Computed values

Ba2Nb5O9 (#123), (001) face by RPBE -> DFT-RPBE adsorption energy Ead of molecularly adsorbed N2 -0.28 eV
Ga5Ta2Zn (#115), (112) face by RPBE -> DFT-RPBE adsorption energy Ead of molecularly adsorbed N2 -0.67 eV